Calculated properties

cubic ordered CdSe$_{0.75}$S$_{0.25}$ in P$\bar{4}$3m was studied in PBEsol0, where its theoretical smallest direct gap equals 2.129 eV.